First-principles data

crystal  symmetry  system  method  remark  result
Cs₄Au₂PBi  Amm2  -  LDA  -  mh* (harmonic average over directions) 0.792 m₀
Pb₅Se₄Te  P3m1  -  PBEsol  -  mh* (harmonic average over directions) 0.298 m₀
As₂S₂Se  R3̄m  -  SOGGA  -  mh* (harmonic average over directions) 0.563 m₀
CBr₃F₃Ge  C2/m  at 4 GPa  rVV10  doubtful  mh* (harmonic average over directions) 1.982 m₀
C₄H₈N₂O₄  C2/m  +2.4% shear strain between [100] and [010]  OFR2  doubtful  mh* (harmonic average over directions) 5.794 m₀
Ga₂BPAs₂  Imm2  -  PBEsol  doubtful: the gap is so narrow that the bands may be inverted  mh* (harmonic average over directions) 0.173 m₀
GaNBr  C2/m  -  optB86b-vdW  -  mh* (harmonic average over directions) 0.587 m₀
AgCd2GaS4  Pmn21  -3.6% uniaxial strain along [001], other dimensions held  r²SCAN  -  mh* (harmonic average over directions) 0.534 m₀; E_strain 10.67 meV per atom; stress along the uniaxial loading direction (positive for tension) -3.811 GPa
Pb₅S₂SeTe₂  I4mm  +2.4% biaxial strain in the (110) plane, other dimensions held  r²SCAN  -  mh* (harmonic average over directions) 0.444 m₀; E_strain 9.994 meV per atom; average of the two in-plane principal stresses (tension taken as positive) 2.031 GPa
carbon dioxide  Cmce  at 0.5 GPa  SOGGA11  -  mh* (harmonic average over directions) 3.085 m₀
C₂₄H₁₄N₂O₂S₂  P2₁/c  -  rVV10  doubtful  mh* (harmonic average over directions) 2.821 m₀
Na4MgSi2Se6  C2  -3% uniaxial strain along [100]  HSE06  doubtful  mh* (harmonic average over directions) 1.334 m₀
titanium nitride bromide  R3̄m  -  LDA  -  mh* (harmonic average over directions) 0.756 m₀
Na₄Li₄HfZrO₈  P1̄  -  LAK  doubtful  mh* (harmonic average over directions) 1.502 m₀
C₄H₈N₃O₄As  P1  at 0.5 GPa  r2SCAN+D3(BJ)  doubtful  mh* (harmonic average over directions) 5.270 m₀
vacancy-ordered double perovskite Rb₂SeBr₆  -  +2.4% uniaxial strain along [111], other dimensions held  TASK  -  mh* (harmonic average over directions) 2.360 m₀